Computed values

Tl2HgBr4 (space group C2/m, monoclinic), (110) face, thickness t = 8.4 Å
functional: HSEsol
ionisation energy: 6.93 eV

Ga8N3As4Sb (space group P3m1)
functional: r2SCAN meta-GGA
ΔH_f: -0.10 eV per atom

ordered FeSbSe0.75S0.25 (space group P1, triclinic)
functional: MS-PBEl
remark: doubtful
orientationally averaged effective hole mass (harmonic average): 0.965 m0

Zr2PtGe2 (space group P4/mbm)
functional: HISS
remark: doubtful: the average over energy may be far from the value at the Fermi level itself, and can even change the other way
density of states within about 0.4 eV of the Fermi energy: 0.326 states/eV per atom

half-Heusler TiPtGe, zinc replacing titanium, 1 out of 8
functional: HSE06 hybrid DFT
remark: doubtful: it includes the strain energy of another functional's geometry
substitution energy: 2.95 eV

Sr5AgZn4 (space group P4/mmm, tetragonal), (110) face, thickness t = 5.4 Å
functional: HSE06 hybrid DFT
remark: doubtful: it includes the strain energy of another functional's geometry
surface energy: 0.46 J m⁻²

Pd5Al6 (space group C2/m, monoclinic), neutral palladium vacancy defect (site 1 of 3), 33-site supercell
functional: GGA-PBEsol
density of states within about 0.4 eV of the Fermi energy: 0.301 states/eV per atom

LaFAt2 (space group R3m, rhombohedral), tellurium replacing astatine (site 1 of 2), 1 out of 14
functional: r²SCAN+D3(BJ)
substitution energy: 2.15 eV

SrYPt2Ga2 (space group C2/m), neutral Sr vacancy, 24-atom cell
functional: r²SCAN+SOC
density of states within about 0.4 eV of the Fermi energy: 0.547 states/eV per atom

InB4Sb5 (space group Imm2), (100) surface, 3.7 Å film
functional: r2SCAN meta-GGA
average distance from each atom to its closest neighbor: 2.265 Å
geometric slab thickness excluding atomic radii: 3.046 Å
shortest interatomic distance d_min: 2.194 Å

ordered ZnS0.75Se0.25 (space group Cm, monoclinic), neutral sulfur vacancy defect (site 1 of 6), 32-site supercell
functional: DD-r²SCANH
computed widest band gap in the vicinity of the Fermi level: 2.710 eV
computed energy gap between occupied and unoccupied states: 2.710 eV

Pb2SeO4F2 (space group C2/c, monoclinic)
functional: GGA-PBEsol
CBM effective mass: 1.00 m0

Ti2Ni5Pd (space group I4/mmm, tetragonal)
functional: r2SCAN meta-GGA
computed bandgap energy: 0.00 eV

HfZr2Co4Si4 (space group Imm2, orthorhombic)
functional: MACE-MPA-0 (machine-learned potential)
V/N: 14.2 Å³ per atom

double perovskite LiLa2NbO6, (010) face, thickness t = 11.5 Å
functional: r2SCAN meta-GGA
ionisation energy: 5.83 eV

VNbO4 (space group C2/m, monoclinic), (110) face, thickness t = 7.3 Å
functional: N12
maximum site-projected spin moment: 1.762 Bohr magnetons

Fe3Al2 (space group Fdd2), (010) surface, 9.2 Å film
functional: HISS
density of states within about 0.2 eV of the Fermi energy: 0.246 states/eV per atom
spin polarization ratio near the Fermi energy: 4.61 %
maximum site-projected spin moment: 2.997 Bohr magnetons

kesterite Ag2ZnGeSe4, chlorine replacing selenium, 1 out of 16
functional: PET-OMat-S (machine-learned potential)
substitution energy: -0.26 eV

brannerite-type UTi2O6, (110) face, thickness t = 3.4 Å
functional: HSE06 hybrid DFT
ionisation energy: 5.42 eV

AuNi5Te8 (space group I-4m2, tetragonal), platinum replacing nickel (4-fold site), 1 out of 10
functional: DFT-LDA
remark: doubtful: it includes the strain energy of another functional's geometry
substitution energy: -0.24 eV

SnTe2 (space group P42/nmc, tetragonal)
functional: r²SCAN+D3(BJ)
bulk elastic modulus: 24 GPa

Ag8Al (space group I4/mmm, tetragonal), (100) face, thickness t = 8.5 Å
functional: r2SCAN meta-GGA
density of states within about 0.2 eV of the Fermi energy: 0.305 states/eV per atom

Sr2CuSi2O7 (space group P-421m), Li substituting for Cu, 1 in 4
functional: r2SCAN meta-GGA
cell spin magnetic moment: 4 Bohr magnetons
maximum site-projected spin moment: 0.841 Bohr magnetons

NiAu5 (space group C2/m, monoclinic)
functional: r2SCAN meta-GGA
computed bandgap energy: 0.00 eV